Task: estimate the r²SCAN+rVV10 result for Sn4Se4I [I4/m, tetragonal].
Answer: modulus of elasticity in shear 15 GPa and Young modulus 39 GPa

Q: What does r2SCAN give for La3AlO [Pm-3m, cubic]?
A: The volume per atom is 26 Å³ per atom.

Q: What does r²SCAN+rVV10 give for the (02-21) surface of keithconnite (Pd20Te7)?
A: The surface formation energy is 1.2 J/m^2.

Task: estimate the r2SCAN result for CaGaSn [P63/mmc].
Answer: magnetic moment 0.0 μ_B/atom

Task: estimate the r²SCAN, intrinsic part, bands filled at 300 K result for Ti2PbC MAX phase.
Answer: SHC for spin along the spin-current direction (r2SCAN) 123 ħ/e S/cm and spin-Hall conductivity (SHC) at the r²SCAN level -149 ħ/e S/cm

Task: estimate the r2SCAN result for a (211)-oriented Mg8In surface [I4/mmm, tetragonal].
Answer: work function Φ 3.7 eV

Q: What does r²SCAN+rVV10 give for Ti5Se8 [C2/m, monoclinic] (remark: the magnetic order is undecided)?
A: The magnetic moment is 0.0 μ_B/atom.

Task: estimate the r²SCAN+U result for orthorhombic Ni3(AsO4)2.
Answer: energy of the FM state above the lowest magnetic order (collinear or noncollinear) 6 meV per magnetic atom

Q: What does PBEsol give for γ-Ca2GeO4 (temperature: 300)?
A: The κ_lat,c (300 K, BTE, PBEsol) is 7.12 W/m-K.
Experiment gives Ca2GeO4 (cunyite, Pnma) a thermal conductivity of 0.03 W/(cm K), or 3 W/(m K) (298 K, Cr4+-doped laser crystal).

Q: What does phonons alone in r²SCAN, at 300 K give for Pd2InSe3 [P-3m1, trigonal]?
A: The r2SCAN electron mean free path at room temperature, including any spin-orbit correction is 5.3 nm and the phonon-limited electrical resistivity at room temperature is 62.02 μΩ·cm.

Task: estimate the Boltzmann transport with scattering in proportion to the density of states (r²SCAN's bands fitted to HSE06's, with spin-orbit coupling) result for Sr2Cu2ZrS5 [C2/m, monoclinic] (temperature: 900, bands: hse06).
Answer: undoped Seebeck coefficient at 900 K (scattering rate proportional to the DOS) -304 μV K⁻¹

Q: What does r²SCAN, of the electrons alone, at long wavelengths give for LiNbO3-type ZnSnO3 [R3c, rhombohedral]?
A: The n_max − n_min is 0.035 and the optical index n is 2.081.